Calculations on Rh2O3(II)-type iron sesquioxide (-2.25% biaxial strain in the (100) plane, other dimensions held) with rigid-ion Morse (force field) yield an E(ε) − E(0) of 17.77 meV/atom and an average in-plane stress (tensile positive) of -14.45 GPa. With EAM (force field), we obtain for NiCuAl4 (space group P3m1) (-1% biaxial strain in the (10-10) plane) an E(ε) − E(0) of 1.228 meV/atom and an average in-plane stress (tensile positive) of -1.312 GPa. With rVV10, we obtain for COSe (space group R3m, no. 160) (+1.5% biaxial strain in the (10-10) plane) an E(ε) − E(0) of 0.765 meV/atom and an average in-plane stress (tensile positive) of 0.343 GPa. With MACE-MPA-0+D3(BJ) (machine-learned potential), we obtain for InAlWO6 (space group P-31c, no. 163) (-1.2% biaxial strain in the (11-20) plane) an E(ε) − E(0) of 2.921 meV/atom and an average in-plane stress (tensile positive) of -3.533 GPa. With PET-MAD-S 1.6 (machine-learned potential), we obtain for orthorhombic beryllium silicon nitride (-1.5% biaxial strain in the (010) plane, other dimensions held) an E(ε) − E(0) of 7.340 meV/atom and an average in-plane stress (tensile positive) of -9.616 GPa. Calculations on LuNiIn2 (space group Cmcm, no. 63) (-1.2% biaxial strain in the (001) plane) with PET-MAD-S 1.6 (machine-learned potential) yield an E(ε) − E(0) of 1.366 meV/atom and an average in-plane stress (tensile positive) of -0.911 GPa. Calculations on Zr2TiWSi4 (space group Pm, no. 6) (+2.25% biaxial strain in the (001) plane, other dimensions held) with PET-OMat-S (machine-learned potential) yield an E(ε) − E(0) of 18.91 meV/atom and an average in-plane stress (tensile positive) of 7.788 GPa. Calculations on Ge7S2SeTe4 (space group R3m, no. 160) (+1.6% biaxial strain in the (0001) plane, other dimensions held) with SevenNet-l3i5 (machine-learned potential) yield an E(ε) − E(0) of 4.026 meV/atom and an average in-plane stress (tensile positive) of 1.513 GPa. Calculations on modified spinel dimagnesium silicate (+1.2% biaxial strain in the (001) plane) with DFT-r2SCAN yield an E(ε) − E(0) of 3.011 meV/atom and an average in-plane stress (tensile positive) of 4.269 GPa. Calculations on WNi2 (space group Cmcm, no. 63) (-1% biaxial strain in the (001) plane) with MACE-MPA-0 (machine-learned potential) yield an E(ε) − E(0) of 3.572 meV/atom and an average in-plane stress (tensile positive) of -4.614 GPa. With DFT-PBEsol, we obtain for NaCl-type potassium bromide (+3% uniaxial strain along [111]) an E(ε) − E(0) of 1.339 meV/atom and a uniaxial stress σ (positive in tension) of 0.437 GPa. With r2SCAN+D3(BJ), we obtain for Ag2CeN2 (space group P-3m1, no. 164) (+2.4% biaxial strain in the (0001) plane) an E(ε) − E(0) of 9.996 meV/atom and an average in-plane stress (tensile positive) of 4.579 GPa. Calculations on V5Se2S2 (space group C2/m, no. 12) (+3.6% biaxial strain in the (001) plane) with PET-OMat-S (machine-learned potential) yield an E(ε) − E(0) of 24.06 meV/atom and an average in-plane stress (tensile positive) of 6.897 GPa. Calculations on Au4Cu3In (space group I4/mmm, no. 139) (+2.4% uniaxial strain along [100], other dimensions held) with DFT-PBEsol (remark: doubtful) yield an E(ε) − E(0) of 4.502 meV/atom. Calculations on wurtzite-stannite Cu2CdSiS4 (+1.5% biaxial strain in the (010) plane, other dimensions held) with DFT-PBEsol yield an E(ε) − E(0) of 4.750 meV/atom and an average in-plane stress (tensile positive) of 2.798 GPa. Calculations on Sc4P2SbAsO16 (space group Immm, no. 71) (-2.4% uniaxial strain along [010]) with SevenNet-l3i5 (machine-learned potential) yield an E(ε) − E(0) of 7.050 meV/atom and a uniaxial stress σ (positive in tension) of -9.188 GPa.